DFT results

When Cr3Sr2As2O2 (I4/mmm) is calculated with r2SCAN+rVV10, the enthalpy of formation is -1.6 eV per atom.
When ZrMo2Be2 (P4/mbm) is calculated with r²SCAN, the bulk modulus is 177 GPa.
When monoclinic CaSi2O5 is calculated with GGA-PBE, the shear modulus G is 76.3 GPa and the Young modulus is 198 GPa.
We ran r2SCAN+U on Co2O5P (P-1) and found that its cell volume per atom is 10 A^3/atom.